DFT results

Compound; Space group; System; Theory; Mean density of states in a window of roughly ±0.2 eV centred on EF [states/eV per atom]; Spin polarization near the Fermi level [%]; Highest spin moment of any atom [Bohr magnetons]; Elastic strain energy [meV atom⁻¹]; Uniaxial normal stress (compression negative) [GPa]
CeRu2Si2; I4/mmm, No. 139; -2% [100] uniaxial strain; DFT (PBEsol); 1.131; 12.63; 0.130; 3.190; -2.917